Calculated properties

ZnRu₃Ta₈ (P4/mmm) by MACE-MPA-0 (machine-learned potential) → shear modulus (Hill average) 59.62 GPa, Young's modulus (Hill average) 164.6 GPa, elastic constant C11 301.8 GPa, elastic constant C12 214.6 GPa, elastic constant C13 198.0 GPa, elastic constant C33 255.4 GPa
Ni₂TaAl (P4/mmm) by PET-OMat-S (machine-learned potential) → shear modulus (Hill average) 75.87 GPa, Young's modulus (Hill average) 199.6 GPa, elastic constant C11 247.1 GPa, elastic constant C12 154.3 GPa, elastic constant C13 144.7 GPa, elastic constant C33 240.8 GPa
Hf2Nb2Ge3 (R-3m) by MACE-MPA-0 (machine-learned potential) → shear modulus (Hill average) 35.19 GPa, Young's modulus (Hill average) 95.81 GPa, elastic constant C11 143.7 GPa, elastic constant C12 89.91 GPa, elastic constant C13 105.7 GPa, elastic constant C33 153.8 GPa
ordered Cd₀.₈₇₅Mg₀.₁₂₅S₀.₇₅Se₀.₂₅ (P3m1) by SevenNet-0 (machine-learned potential) → shear modulus (Hill average) 13.87 GPa, Young's modulus (Hill average) 38.02 GPa, elastic constant C11 67.41 GPa, elastic constant C12 42.46 GPa, elastic constant C13 35.33 GPa, elastic constant C33 80.38 GPa
VFeSb₂O₈F₂ (P1̄) by PET-OMat-S (machine-learned potential) → shear modulus (Hill average) 48.30 GPa, Young's modulus (Hill average) 116.7 GPa, Poisson's ratio (Hill average) 0.208, longitudinal speed of sound in a polycrystal 5.376 km/s, transverse speed of sound in a polycrystal 3.263 km/s, elastic Debye temperature 450.8 K
enargite-type copper selenophosphate by r²SCAN → shear modulus (Hill average) 31.41 GPa, Young's modulus (Hill average) 82.23 GPa, Poisson's ratio (Hill average) 0.309, longitudinal speed of sound in a polycrystal 4.558 km/s, transverse speed of sound in a polycrystal 2.396 km/s
Rb4RuO4 (C2/m) by MACE-MPA-0 (machine-learned potential) → shear modulus (Hill average) 12.87 GPa, Young's modulus (Hill average) 33.09 GPa, Poisson's ratio (Hill average) 0.285, longitudinal speed of sound in a polycrystal 3.201 km/s, transverse speed of sound in a polycrystal 1.755 km/s, elastic Debye temperature 206.7 K
Cr3Mg4Al4 (Cm) by PET-OMat-S (machine-learned potential) → shear modulus (Hill average) 30.80 GPa, Young's modulus (Hill average) 79.85 GPa, Poisson's ratio (Hill average) 0.296, longitudinal speed of sound in a polycrystal 5.788 km/s, transverse speed of sound in a polycrystal 3.115 km/s, elastic Debye temperature 401.3 K
Ti₂MgHfP₂ (I4mm) by r²SCAN → shear modulus (Hill average) 59.51 GPa, Young's modulus (Hill average) 154.7 GPa, elastic constant C11 155.9 GPa, elastic constant C12 106.8 GPa, elastic constant C13 102.5 GPa, elastic constant C33 243.1 GPa
SnPdAg₂ (P3m1) by PET-OMat-S (machine-learned potential) → shear modulus (Hill average) 14.80 GPa, Young's modulus (Hill average) 41.71 GPa, elastic constant C11 83.77 GPa, elastic constant C12 64.68 GPa, elastic constant C13 72.40 GPa, elastic constant C33 128.3 GPa
PbAlAgO₄ (I4̄) by MACE-MPA-0 (machine-learned potential) → shear modulus (Hill average) 13.33 GPa, Young's modulus (Hill average) 35.91 GPa, elastic constant C11 51.22 GPa, elastic constant C12 23.96 GPa, elastic constant C13 37.34 GPa, elastic constant C33 66.84 GPa
Pb2Sn2STe3 (P4/mmm) by GGA-PBEsol → shear modulus (Hill average) 28.41 GPa, Young's modulus (Hill average) 71.30 GPa, elastic constant C11 83.78 GPa, elastic constant C12 52.27 GPa, elastic constant C13 6.98 GPa, elastic constant C33 136.1 GPa